With HSE06, we obtain for the (100) V2BiYO8 surface (I-4m2) (slab thickness = 10.8 Å) a surface formation energy of 0.4 J/m^2.
Calculations on the (110) Ca8Sr4Ba surface (C2/m) (slab thickness = 10.3 Å) with HSE12 (remark: doubtful: it includes the strain energy of another functional's geometry) yield a surface formation energy of 0.5 J/m^2.